First-principles data

According to DSH, a neutral Sc-on-Cr antisite in ScCrS3 [R-3] (30-atom cell) has a calculated widest gap near the Fermi level of 1.992 eV, a calculated gap between filled and empty levels of 1.992 eV, a net spin moment of the cell of 15 μB and a largest spin moment on one atom of 3.151 μB.
According to HISS, Pt substituting for Ti in TiS3 [P21/m] (1 in 8) has a calculated widest gap near the Fermi level of 1.546 eV and a calculated gap between filled and empty levels of 1.546 eV. When undoped TiS3 (P21/m) is measured, the band gap is 1.3 eV.
At the HSE06 level, the neutral Vac_Ru defect in ruthenium osmium telluride RuOsTe4 [P2/m, no. 10] (periodic cell with 24 atoms) shows a calculated widest gap near the Fermi level of 0.472 eV and a calculated gap between filled and empty levels of 0.000 eV.
At the GW (G0W0 from r²SCAN) level, the Cl_O defect (4-fold site) in magnesium copper vanadium oxide MgCuVO4 [Cmcm, no. 63] (1 out of 16) shows a calculated widest gap near the Fermi level of 2.141 eV and a calculated gap between filled and empty levels of 2.141 eV.
According to HSE06+D3(BJ), the zirconium titanium tin sulfide Zr2TiSnS8 [P2/m, no. 10] has a calculated widest gap near the Fermi level of 0.557 eV and a calculated gap between filled and empty levels of 0.557 eV.
At the B3PW91 level, the Zn_Cd defect in beryllium cadmium telluride BeCd3Te4 [P-43m, no. 215] (1 out of 12) shows a calculated widest gap near the Fermi level of 2.401 eV and a calculated gap between filled and empty levels of 2.401 eV.
According to evGW@r²SCAN, AsS2 [P21] has a calculated widest gap near the Fermi level of 2.519 eV and a calculated gap between filled and empty levels of 2.519 eV.
At the GGA-PBEsol level, cubic SnO2 [Pa-3, no. 205] shows a calculated widest gap near the Fermi level of 0.837 eV and a calculated gap between filled and empty levels of 0.837 eV. In experiments on SnO2 (rutile, P42/mnm), the band gap is 3.7 eV.